DFT results

PET-OMat-S (machine-learned potential) gives Zr2Pt2S6TeSe [Cm] (remark: doubtful: it includes the strain energy of another functional's geometry) an enthalpy of formation of -0.94 eV/atom.